Simulation summary

compound	symmetry	method	result	experimental value
GeSi	#186	HSE06	calculated minimum direct band gap 1.29 eV; calculated band-gap energy (incl. SOC) 1.00 eV; mass per unit volume 3.91 g/cm3; formation energy ΔEcp relative to the most competing phases 24 meV atom⁻¹	Si0.5Ge0.5 (alloy, amorphous): optical gap 1.45 eV (film, hydrogenated a-Si,Ge:H, about 50 at.% Ge, glow discharge, Tauc plot)
Nb₄Ti₅Al₂Li₄O₂₅	#1	HSE06	calculated minimum direct band gap 3.99 eV	-
KGa(PO4)F	Pna21	HSE06	calculated minimum direct band gap 6.46 eV; calculated band-gap energy (incl. SOC) 6.46 eV	-
UTl₆O₁₂	#148	HSE06	calculated minimum direct band gap 1.59 eV	-
Bi₂Mn₂CaSrH₂	#99	HSE06	calculated minimum direct band gap 1.31 eV; mass per unit volume 6.19 g/cm3; formation energy ΔEcp relative to the most competing phases -8 meV atom⁻¹	-
Ag₃CuMg₄Sb₄	#120	HSE06	calculated minimum direct band gap 0.63 eV	-
Y₂CF₂	#186	HSE06	calculated minimum direct band gap 1.92 eV	-
Zr4O5N2	I4cm	HSE06	calculated minimum direct band gap 3.78 eV; calculated band-gap energy (incl. SOC) 3.62 eV; mass per unit volume 6.04 g/cm3; formation energy ΔEcp relative to the most competing phases 15 meV atom⁻¹	-